Simulation summary

WAu₇ in Im3̄m by WC (remark: doubtful: it includes the strain energy of another functional's geometry) => mixing enthalpy (reference states: W and Au, both in space group Im3̄m) 366.1 meV atom⁻¹
WAu₃ in Fm3̄m by GGA-PBE (remark: doubtful: the cell and its end members may not have kept one structure) => mixing enthalpy (reference states: W and Au, both in space group Im3̄m) 521.4 meV atom⁻¹
W₅Au₃ in Im3̄m by PET-OMat-S (machine-learned potential) (remark: doubtful: the cell and its end members may not have kept one structure) => mixing enthalpy (reference states: W and Au, both in space group Im3̄m) 613.7 meV atom⁻¹